DFT results

Calculations on La3Ir2 in R-3 with r2SCAN (remark: metallic, and in good metals electrons carry most of the heat) yield a B/G of 4.74, a P-wave velocity VP of 2.96 km/s, a vt of 1.20 km/s, an average elastic wave velocity vm of 1.36 km/s, a Debye temperature θD of 135 K and a minimum lattice contribution to the thermal conductivity of 0.33 W m⁻¹ K⁻¹.